| Compound | Space group | System | Functional | E$_{vac}$ − E$_F$ [eV] |
|---|---|---|---|---|
| MoCrSi$_2$ | No. 4 | (001) facet, t$_{film}$ = 14.1 Å | PBEsol | 4.22 |